First-principles data

When the (010) facet of pucherite (BiO4V) (11.9 Å film) is calculated with r2SCAN+rVV10, the surface energy per unit area is 0.50 J/m^2.

When a La dopant on a Ba site in tetragonal As2BaFe2 in I4/mmm (1 in 5) is calculated with DFT-r2SCAN, the unit-cell parameter a is 3.935 angstrom, the c is 12.29 angstrom, the avg. dopant–NN distance (22 neighbors) is 3.645 angstrom and the atomic volume change ΔΩ/Ω_0 is -2.340 %.

We ran DFT-HSE06 on Al4CoTi in Amm2 (remark: doubtful: it includes the strain energy of another functional's geometry) and found that its formation enthalpy is -0.27 eV atom⁻¹.

We ran DFT-PBEsol on AgSr4 in Fmmm and found that its DOS near E_F (about ±0.4 eV) is 1.057 states/eV per atom, its arithmetic mean of the Voigt and Reuss shear moduli is 10.02 GPa, its isotropic Young's modulus in the Voigt–Reuss–Hill (VRH) scheme is 25.19 GPa, its Poisson's ratio (Voigt–Reuss–Hill average) is 0.257, its polycrystalline longitudinal sound velocity is 2.897 km/s and its aggregate shear-wave velocity V_S is 1.657 km/s.